Computed values

When tetragonal Na₇VO₆(113) (P4₂/nnm) is calculated with r2SCAN, the surface energy is 0.40 J/m².
We ran r2SCAN on Ni5B3 (C2/c) and found that its volume is 8.5 Å³ per atom.
We ran r2SCAN+U on monoclinic Mn₂WF₇(111) (C2) and found that its surface energy is 0.53 J/m².
We ran r2SCAN+rVV10 on monoclinic SbS₂ (C2/m) and found that its magnetic moment is 0.00 μB per atom.